Calculations on Hf<sub>2</sub>CP [P6<sub>3</sub>/mmc] with MACE-MPA-0 (machine-learned potential) (remark: without LO-TO splitting) yield a highest zone-center phonon of 437 cm-1.
With SevenNet-l3i5 (machine-learned potential), we obtain for TiWCu [I4mm] (remark: doubtful: it relaxed to a cell whose proportions differ from the given one's by over 8%; without LO-TO splitting) a highest zone-center phonon of 176 cm-1.
With MACE-MPA-0 (machine-learned potential), we obtain for MgRuGa [Pmmm] ((100) biaxial strain, ε<sub>∥</sub> = +2.4%, ε<sub>⊥</sub> = 0) (remark: without LO-TO splitting) a highest zone-center phonon of 235 cm-1.
With GGA-PBEsol, we obtain for Ta<sub>3</sub>As [Pm-3n] (in the V<sub>3</sub>As lattice) (remark: without LO-TO splitting) a highest zone-center phonon of 357 cm-1.
Calculations on NbSi<sub>3</sub>C<sub>3</sub>Sn [Pm] with GGA-PBEsol (remark: without LO-TO splitting) yield a highest zone-center phonon of 844 cm-1.
With optPBE-vdW, we obtain for Ga<sub>3</sub>AlAs<sub>2</sub>Sb<sub>2</sub> [P3m1] (remark: without LO-TO splitting) a highest zone-center phonon of 335 cm-1.
With PET-OMAD-S (machine-learned potential), we obtain for Ba<sub>3</sub>AsCl<sub>3</sub> [Pm-3m] (remark: without LO-TO splitting) a highest zone-center phonon of 131 cm-1.
Calculations on RuO<sub>4</sub> [I-42m] (at 6 GPa) with rVV10 (remark: without LO-TO splitting) yield a highest zone-center phonon of 924 cm-1.
With r²SCAN, we obtain for BiCuSeO [P4/nmm] ((001) biaxial strain, ε = +0.75%) (remark: without LO-TO splitting) a highest zone-center phonon of 408 cm-1.
Calculations on CdZnIn<sub>4</sub>O<sub>8</sub> [F-43m] with PET-OMAD-S (machine-learned potential) (remark: without LO-TO splitting) yield a highest zone-center phonon of 615 cm-1.
With r²SCAN, we obtain for SrCu<sub>2</sub>O<sub>3</sub> [Pmmn] (-1.5% [001] uniaxial strain, lateral dimensions fixed) (remark: doubtful: the result may have an error that comes from the set-up or the analysis; without LO-TO splitting) a highest zone-center phonon of 597 cm-1.
Calculations on BaAu<sub>2</sub>P<sub>4</sub> [Fddd] with GGA-PBEsol (remark: without LO-TO splitting) yield a highest zone-center phonon of 441 cm-1.
Calculations on MgZn2SeTeS [Cm] with GGA-PBEsol (remark: without LO-TO splitting) yield a highest zone-center phonon of 352 cm-1.
Calculations on Ge<sub>2</sub>PtS<sub>2</sub>Te [P3m1] with rev-vdW-DF2 (remark: without LO-TO splitting) yield a highest zone-center phonon of 216 cm-1.
Calculations on Li<sub>2</sub>ThSnSe<sub>4</sub> [P2/m] with r²SCAN (remark: without LO-TO splitting) yield a highest zone-center phonon of 236 cm-1.
With SevenNet-0 (machine-learned potential), we obtain for Hf2IrSi2 [Immm] (remark: without LO-TO splitting) a highest zone-center phonon of 390 cm-1.
Calculations on TiZn<sub>2</sub>Al [P4/mmm] with GGA-PBEsol (remark: without LO-TO splitting) yield a highest zone-center phonon of 349 cm-1.
Calculations on Ru<sub>2</sub>CoAl<sub>4</sub> [R-3m] with r²SCAN (remark: without LO-TO splitting) yield a highest zone-center phonon of 351 cm-1.
With SevenNet-0 (machine-learned potential), we obtain for CaSWO<sub>6</sub> [P3] (remark: without LO-TO splitting) a highest zone-center phonon of 929 cm-1.
Calculations on VMoS<sub>4</sub> [Pm] with HSE06+D3(BJ) (remark: without LO-TO splitting) yield a highest zone-center phonon of 451 cm-1.
Calculations on TiPd<sub>2</sub>Cu [I4/mmm] with HSE (remark: without LO-TO splitting) yield a highest zone-center phonon of 222 cm-1.
With BEEF-vdW, we obtain for Hg3SeTe2 [I-4m2] (-2.25% uniaxial strain along [100], other dimensions held) (remark: without LO-TO splitting) a highest zone-center phonon of 137 cm-1.
Calculations on MgSc<sub>2</sub>Zn [P4mm] with MACE-MPA-0 (machine-learned potential) (remark: without LO-TO splitting) yield a highest zone-center phonon of 208 cm-1.
With optB86b-vdW, we obtain for RbCsZn2P2 [P-3m1] (remark: without LO-TO splitting) a highest zone-center phonon of 307 cm-1.
Calculations on RbKPdBr<sub>4</sub> [Pmmm] (at 3 GPa) with GGA-PBEsol (remark: without LO-TO splitting) yield a highest zone-center phonon of 266 cm-1.
Calculations on AgCuSn [I4mm] with r²SCAN (remark: without LO-TO splitting) yield a highest zone-center phonon of 167 cm-1.
With GGA-PBEsol, we obtain for tetragonal Pt<sub>2</sub>Si (uniaxial strain ∥ [001]: -2%) (remark: without LO-TO splitting) a highest zone-center phonon of 344 cm-1.
With GGA-PBEsol, we obtain for CaAl<sub>2</sub>S<sub>4</sub> [Cccm] (remark: without LO-TO splitting) a highest zone-center phonon of 514 cm-1.
With HSE, we obtain for α-YC<sub>2</sub> (uniaxial strain ∥ [110]: +2%) (remark: without LO-TO splitting) a highest zone-center phonon of 1723 cm-1.
Calculations on CuPt<sub>2</sub>NiAl<sub>4</sub> [Cmmm] with PET-OMat-S (machine-learned potential) (remark: doubtful: it relaxed to a cell whose proportions differ from the given one's by over 8%; without LO-TO splitting) yield a highest zone-center phonon of 357 cm-1.
With SevenNet-0 (machine-learned potential), we obtain for CrB-type YGe [Cmcm] (remark: without LO-TO splitting) a highest zone-center phonon of 154 cm-1.
With r²SCAN, we obtain for Ag3PS4 [I-42m] (remark: without LO-TO splitting) a highest zone-center phonon of 488 cm-1.